{"formula": "In_Hf defect near the interface between amorphous HfO2 and the amorphous InGaZn4O7 beneath it", "case": "at a depth of 5.8 Å in amorphous HfO2 from interface 1, 7-fold coordinated by O", "xc": "HSE06 hybrid DFT", "remark": "one site in one model; shallow levels aren't counted", "stable charge across the gap of amorphous InGaZn4O7 [e]": -1}
{"formula": "Hf_Zn defect near the interface between amorphous Al2O3 and the amorphous InGaZn4O7 beneath it", "case": "2.3 Å deep in a-InGaZn4O7, measured from interface 1", "xc": "HISS", "remark": "one site in one model; shallow levels aren't counted", "stable charge across the gap of amorphous InGaZn4O7 [e]": 2}